DFT results

formula, symmetry, system, functional, unrelaxed formation energy E_f [eV], change in total magnetization [μB]
CaMo6S8, R-3, "neutral Mo vacancy, Mo-rich", r2SCAN meta-GGA, 2.95, 0.0